Calculated properties

orthorhombic HfTi<sub>3</sub>Zr<sub>4</sub>N<sub>2</sub> [#69] by MS-B86bl => density of states within about 0.2 eV of the Fermi level 0.903 states/eV per atom